Calculated properties

formula, theory, remark, result
AlN/Al0.3125Ga0.6875N on Al0.25Ga0.75N(0001), HSE06 + SOC, this method failed a lab check: barrier for holes, hole barrier from the first layer into the second -0.327 eV
"MgS/GaAs heterojunction, coherently strained to (110)-oriented Ge", HSE06 + SOC, -, hole barrier from the first layer into the second -2.69 eV; computed first layer's gap 4.53 eV; computed second layer's gap 1.31 eV
"NaTaO3/KSb0.75Ta0.25O3 heterojunction, coherently strained to (001)-oriented NaTaO3", a dielectric-dependent hybrid + SOC, -, hole barrier from the first layer into the second 0.355 eV; computed first layer's gap 4.48 eV; computed second layer's gap 3.73 eV
"PbSnO3/Pb0.5Sr0.5SnO3 heterojunction, coherently strained to (001)-oriented Ba0.5Ca0.5HfO3", a dielectric-dependent hybrid + SOC, -, hole barrier from the first layer into the second 0.138 eV; computed first layer's gap 3.02 eV; computed second layer's gap 3.24 eV
"PbSnO3/CaSnO3 heterojunction, coherently strained to (001)-oriented SrSnO3", a dielectric-dependent hybrid + SOC, -, hole barrier from the first layer into the second 1.32 eV; computed first layer's gap 3.01 eV; computed second layer's gap 4.56 eV
"Hg0.25Mg0.75S0.375Se0.3125Te0.3125/In0.1875Al0.8125As0.25Sb0.75 heterojunction, coherently strained to (110)-oriented GaSb", HSE06 + SOC, -, hole barrier from the first layer into the second -1.21 eV; computed first layer's gap 1.86 eV; computed second layer's gap 1.47 eV
"GaP0.0625As0.9375/Sn0.0625Ge0.9375 heterojunction, coherently strained to (110)-oriented Ge", HSE06 + SOC, -, hole barrier from the first layer into the second -0.746 eV; computed first layer's gap 1.35 eV; computed second layer's gap 0.482 eV
"SrZrO3/BiScO3 heterojunction, coherently strained to (001)-oriented LaInO3", a dielectric-dependent hybrid + SOC, -, hole barrier from the first layer into the second -1.07 eV; computed first layer's gap 5.92 eV; computed second layer's gap 3.42 eV
"In0.0625Al0.875Ga0.0625N/Ga0.6875Al0.3125N heterojunction, coherently strained to (10−10)-oriented AlN", HSE06 + SOC, this method failed a lab check: barrier for holes, hole barrier from the first layer into the second -0.437 eV
"CaGe0.5Hf0.5O3/CaGe0.75Hf0.25O3 heterojunction, coherently strained to (001)-oriented LSAT", a dielectric-dependent hybrid + SOC, -, hole barrier from the first layer into the second -0.261 eV; computed first layer's gap 7.04 eV; computed second layer's gap 5.39 eV
β-AlIn0.5Ga0.5O3/β-Ga2O3 on β-Ga2O3(−201), a dielectric-dependent hybrid + SOC, this method failed a lab check: barrier for holes, hole barrier from the first layer into the second 0.217 eV
β-Al0.25Ga1.75O3/β-Al0.75Ga1.25O3 on β-Al0.75Ga1.25O3(010), a dielectric-dependent hybrid + SOC, this method failed a lab check: barrier for holes, hole barrier from the first layer into the second -0.00801 eV
"GaN/In0.0625Al0.4375Ga0.5N heterojunction, coherently strained to (0001)-oriented GaN", HSE06 + SOC, this method failed a lab check: barrier for holes, hole barrier from the first layer into the second 0.287 eV
"Ga0.5625Al0.4375N/Ga0.25Al0.75N heterojunction, coherently strained to (0001)-oriented AlN", HSE06 + SOC, this method failed a lab check: barrier for holes, hole barrier from the first layer into the second 0.350 eV
"β-Ga1.5Al0.5O3/β-Al0.75In0.5Ga0.75O3 heterojunction, coherently strained to (010)-oriented β-Ga2O3", a dielectric-dependent hybrid + SOC, this method failed a lab check: barrier for holes, hole barrier from the first layer into the second 0.0253 eV
SrZrO3/K0.5Na0.5Ta0.5Nb0.5O3 on LaScO3(001), a dielectric-dependent hybrid + SOC, -, hole barrier from the first layer into the second -0.587 eV; computed first layer's gap 5.90 eV; computed second layer's gap 3.24 eV
"AlN/Ga0.9375Al0.0625N heterojunction, coherently strained to (0001)-oriented Ga0.9375Al0.0625N", HSE06 + SOC, this method failed a lab check: barrier for holes, hole barrier from the first layer into the second -0.467 eV
"Ge/Al0.25Ga0.75P0.75Sb0.25 heterojunction, coherently strained to (110)-oriented Ge", HSE06 + SOC, -, hole barrier from the first layer into the second 0.611 eV; computed first layer's gap 0.716 eV; computed second layer's gap 1.59 eV
"SrSn0.5Zr0.5O3/LaY0.75Sc0.25O3 heterojunction, coherently strained to (001)-oriented BaSnO3", a dielectric-dependent hybrid + SOC, -, hole barrier from the first layer into the second -0.519 eV; computed first layer's gap 6.46 eV; computed second layer's gap 6.69 eV
"PbTiO3/Bi0.5La0.5AlO3 heterojunction, coherently strained to (001)-oriented NaTaO3", a dielectric-dependent hybrid + SOC, -, hole barrier from the first layer into the second 0.926 eV; computed first layer's gap 2.35 eV; computed second layer's gap 4.57 eV
"CaHfO3/KNbO3 heterojunction, coherently strained to (001)-oriented KNbO3", a dielectric-dependent hybrid + SOC, -, hole barrier from the first layer into the second -0.471 eV; computed first layer's gap 6.68 eV; computed second layer's gap 2.89 eV
"GaSb/In0.3125Ga0.6875As0.3125Sb0.6875 heterojunction, coherently strained to (001)-oriented GaSb", HSE06 + SOC, -, hole barrier from the first layer into the second 0.0988 eV; computed first layer's gap 0.589 eV
"Ge/ZnSe0.625S0.375 heterojunction, coherently strained to (110)-oriented Ge", HSE06 + SOC, -, hole barrier from the first layer into the second 1.69 eV; computed first layer's gap 0.716 eV; computed second layer's gap 2.41 eV
"β-Ga1.75Al0.25O3/β-In0.25Al0.75GaO3 heterojunction, coherently strained to (−201)-oriented β-Ga1.75Al0.25O3", a dielectric-dependent hybrid + SOC, this method failed a lab check: barrier for holes, hole barrier from the first layer into the second -0.0737 eV